Computed values

compound & symmetry & system & functional & remark & result \\
\hline
RuGa$_{2}$Al$_{6}$ & P31m & neutral V$_\text{Al}$ defect (13-fold site), vs. pure elements, 27 atoms/cell & DFT-HSE06 & doubtful: it includes the strain energy of another functional's geometry & formation energy E$_{f}$ 0.69 eV \\
Cs$_{2}$Ga$_{2}$As$_{2}$O & - & (110) thin film, around 8 Å in thickness, indices relative to the ordered structure's axes & HISS & - & ionization potential (IP) 3.59 eV \\
ZnIn$_{2}$VO$_{6}$ & P1 & N$_\text{O}$ defect (site 3 of 6), 1 out of 18 & DFT-PBEsol & - & substitutional energy 2.73 eV \\
Cd$_{3}$ZnSe$_{2}$Te$_{2}$ & Pm & neutral V$_\text{Te}$ defect (next to 2 Cd and 2 Zn), 32-atom supercell & evGW@r2SCAN & - & calculated largest energy gap near the Fermi level 2.202 eV; calculated ε(lowest unoccupied) − ε(highest occupied) 2.202 eV \\
Ti6In2O & Fm-3m & (111) surface, 19.1 Å film & DFT (LDA) & doubtful: it includes the strain energy of another functional's geometry & surface formation energy 2.24 J/m2 \\
WC-type ZrSe & - & neutral Se$_\text{Zr}$ defect, selenium-rich, 54 atoms/cell & DFT-HSE06 & doubtful: it includes the strain energy of another functional's geometry & formation energy E$_{f}$ 1.61 eV \\
Sr$_{2}$NbO$_{4}$ & I4/mmm & Zr$_\text{Nb}$ defect, 1 out of 5 & DFT-HSE06 & - & electronic DOS in a window of about ±0.4 eV centered on the Fermi energy 0.255 states/eV per atom \\
TaNb$_{7}$N$_{8}$ & P$\bar{6}$m2 & - & DFT-PBEsol & - & atomic volume 10.4 Å³ per atom \\
(11$\bar{2}$0) Ir$_{2}$Cu$_{3}$Al$_{3}$ surface & P3m1 & 10.4 Å slab & BEEF-vdW & - & electron work function 4.86 eV \\
(010) Bi$_{3}$InS$_{6}$ surface & P2$_{1}$/m & 8.0 Å slab & DFT-PBEsol & - & surface formation energy 0.36 J/m2 \\
(100) ZrTiPd surface & P4/nmm & 7.9 Å slab & DFT-r2SCAN & - & electron work function 3.62 eV \\
MgB7 & C2/m & P substituting for B (site 1 of 5), 1 in 56 & DFT-PBEsol & - & substitutional energy 3.18 eV \\
cotunnite HfO2 & Pnma & Pd substituting for Hf, 1 in 8 & DFT-r2SCAN & - & substitutional energy 10.82 eV \\
NiPd$_{7}$Cu$_{2}$ & Amm2 & - & DFT-PBEsol & - & E$_{mix}$ (ref. Pd$_{4}$Cu and Ni$_{4}$Cu, both I4/mmm) 9.172 meV/atom; Voigt-Reuss-Hill Poisson ratio ν$_{VRH}$ 0.358; longitudinal sound velocity v$_{l}$ (polycrystalline) 4.948 km s⁻¹; polycrystalline transverse sound velocity 2.326 km s⁻¹; Θ$_{D}$ (elastic) 326.6 K \\
YPd$_{3}$Al$_{2}$ & P6$_{3}$/mmc & Zn$_\text{Pd}$ defect (4-fold site), 1 out of 24 & mBEEF & - & electronic DOS in a window of about ±0.4 eV centered on the Fermi energy 0.405 states/eV per atom \\
RhPt$_{2}$Ni$_{5}$ & I4/mmm & - & DFT-PBEsol & - & electronic DOS in a window of about ±0.4 eV centered on the Fermi energy 1.571 states/eV per atom; spin polarisation in the vicinity of the Fermi level -33.79 %; maximum zone-centre vibrational frequency of the computational cell 286.9 cm^-1; maximum local spin moment 0.797 μ_B \\